Computed values

GGA-PBEsol gives interstitial C at the asymmetric 52.2° grain boundary (3 -4 0)/(2 -11 10) (Σ75) in fcc Cu (site ranked 37 of 70 from the most stable by a learned potential, 1.04 solute atoms per nm²) (remark: not checked against measurements; may depend on the cell's size) a segregation energy E_seg, referenced to the lowest-energy site in bulk Cu (negative means segregation is favorable) of -0.52 eV.